Computed values

Q: What does PBEsol at r2SCAN's lattice give for a Mg dopant on a Ga site in β-Ga₂O₃ (C2/m, no. 12) (charge -1, at a 6-fold site of Ga, Cs symmetry, atom: the defect's Mg, with 6 O as neighbours)?
A: The single-atom (Einstein) wavenumber (stiffest axis, with all other atoms held) is 387 cm-1.

Task: estimate the DD-PBE0 on HSE06 geometries result for the complex formed by a N dopant on an O site and a La dopant on a Zr site in HfO₄Zr (Pc, no. 7) (polar orthorhombic phase, Hf and Zr in alternate (001) planes, charge +1, spin 1/2, on the O site with 2 Hf and 2 Zr at a mean 2.19 Å, about C1 symmetry, nucleus: La with 7 O at 2.26 to 2.73 Å and 1 N at 2.67 Å, part of the defect, 2.67 Å from the atom with the most spin).
Answer: net spin on the atom (in its Voronoi cell) 0.003 electrons